Computed values

oxidation of the Al–As bond in the AlAs cluster model AlCl₂(H₂O)-AsH₂ by H₂O₂ in aqueous solution, 3 additional explicit water molecules, 1 M etchant, stepwise oxidation / LC-ωPBE-D3(BJ)/SMD//B3LYP-D4 (remark: this method missed its lab check; includes the metal's uptake of water; the metal may hold too few waters) / third-intermediate free energy relative to infinitely separated reactants (non-water ligand added to the metal, bond still intact, T = 25 °C): -44.1 kJ/mol / Gibbs energy of the fourth transition state relative to the separated reactants (As-O forms, Al-As breaks and O-O breaks, 25 °C): 55.1 kJ/mol / ΔG(separated reactants → product complex) at 25 °C: -396.6 kJ/mol
scission of the Hf–O linkage in Hf(OH)₃–OTi(OH)₃ (cluster representing doped or mixed HfO₂) by H₂O₂ in water, with no O–O cleavage of the etchant, pathway with the entering group first bound to the metal, at 1 M etchant with 3 more explicit waters / ωB97M-V/C-PCM//B3LYP-D4 (remark: this method missed its lab check; includes the metal's uptake of water; the metal may hold too few waters; forms with a further bridge, which can be much lower, were left out) / third-intermediate free energy relative to infinitely separated reactants (non-water ligand added to the metal, bond still intact, T = 25 °C): -53.7 kJ/mol / Gibbs free energy of the fourth transition state (Hf-O bond cleavage) relative to the separated reactants at 25 °C: -23.2 kJ/mol
rupture of the Si–N linkage upon HF₂⁻ attack on SiF₃–NHSi(NH₂)₃ (a molecular model of silicon nitride) in aqueous media, 3 extra explicit H2O, [etchant] = 1 M, associative pathway / ωB97M-V/SMD//B3LYP-D4 (remark: this method missed its lab check) / relative Gibbs energy of intermediate 3 (adduct, 25 °C, separated reactants = 0): -91.1 kJ/mol / Gibbs free energy of the fourth transition state (Si-N bond cleavage) relative to the separated reactants at 25 °C: -48.2 kJ/mol / ΔG(separated reactants → product complex) at 25 °C: -82.7 kJ/mol
aqueous-phase rupture of the Si–O linkage by the OH⁻ ion in zirconium silicate modeled as the cluster SiF₃-OZr(OH)₃, 3 extra explicit H2O, [etchant] = 1 M, associative pathway / ωB97M-V/SMD//B3LYP-D4 (remark: this method missed its lab check; includes the metal's uptake of water; the metal may hold too few waters; forms with a further bridge, which can be much lower, were left out) / relative Gibbs energy of intermediate 3 (adduct, 25 °C, separated reactants = 0): -87.6 kJ/mol / Gibbs free energy of the fourth transition state (Si-O bond cleavage) relative to the separated reactants at 25 °C: -56.1 kJ/mol / ΔG(separated reactants → product complex) at 25 °C: -88.3 kJ/mol
aqueous scission of the Si-Si bond in SiF₂-Si by water, assisted by NH₃, on the edge of a 10-atom silicon cage terminated with H, a cluster model of Si (100), 3 extra explicit H2O, [etchant] = 1 M, associative pathway / ωB97M-V/C-PCM//B3LYP-D4 (remark: this method missed its lab check) / Gibbs free energy of intermediate 3 (bond cleaved, new group on the central atom) relative to the separated reactants at 25 °C: 2.2 kJ/mol / Gibbs free energy of the fourth transition state (H transfer) relative to the separated reactants at 25 °C: 8.8 kJ/mol / ΔG(separated reactants → product complex) at 25 °C: -83.7 kJ/mol
the aqueous cleavage of the Si-N bond of Si(NH2)(OH)2-NHSiH3 (a cluster model of silicon nitride) by HF2⁻ with NH4⁺, 3 further explicit waters, etchant at 1 mol/L, its parts already together, associative path / PBE0-D3(BJ)/SMD//B3LYP-D4 (remark: this method missed its lab check) / relative Gibbs energy of intermediate 3 (adduct, 25 °C, separated reactants = 0): 4.0 kJ/mol / Gibbs free energy of the fourth transition state (Si-N bond cleavage) relative to the separated reactants at 25 °C: 10.1 kJ/mol / ΔG(separated reactants → product complex) at 25 °C: -54.9 kJ/mol
aqueous-phase rupture of the Si–O linkage by the OH⁻ ion in aluminum silicate modeled as the cluster SiF₃-OAl(OH)₂(H₂O), 3 extra explicit H2O, [etchant] = 1 M, associative pathway / ωB97M-V/SMD//B3LYP-D4 (remark: this method missed its lab check; includes the metal's uptake of water; the metal may hold too few waters; forms with a further bridge, which can be much lower, were left out) / relative Gibbs energy of intermediate 3 (adduct, 25 °C, separated reactants = 0): -71.0 kJ/mol / ΔG(separated reactants → product complex) at 25 °C: -63.0 kJ/mol
reaction of the HF₂⁻ anion with MoO₂(OH)–OMoO₂OH (model compound for MoO₃) that cleaves the Mo–O linkage in water, pathway with the entering group first bound to the metal, at 1 M etchant with 2 more explicit waters / r2SCAN-D4/SMD//B3LYP-D4 (remark: this method missed its lab check; includes the metal's uptake of water; the metal may hold too few waters; forms with a further bridge, which can be much lower, were left out) / third-intermediate free energy relative to infinitely separated reactants (non-water ligand added to the metal, bond still intact, T = 25 °C): -43.2 kJ/mol / Gibbs free energy of the fourth transition state (Mo-O bond cleavage) relative to the separated reactants at 25 °C: -20.7 kJ/mol / ΔG(separated reactants → product complex) at 25 °C: -45.3 kJ/mol